{"compound": "NbSiC2", "space_group": "P3m1", "method": "AM05", "volume [Å^3/atom]": 12}
{"compound": "InGaZnO4", "space_group": "R3m", "system": "(0001) plane strained biaxially by +2.4%", "observed": "InGaZnO4 (R-3m): density = 6.1 g/cm³ (single crystal, epitaxial film, X-ray reflectivity)", "method": "GGA-PBEsol", "a-axis lattice constant [Å]": 3.397, "cell length c [Å]": 25.20, "D_calc [g/cc]": 6.210, "mean distance to the closest neighbouring atom [Å]": 1.990, "shortest O–neighbor distance in the first coordination shell [Å]": 1.928, "maximum distance from O to its first-shell neighbors [Å]": 2.220}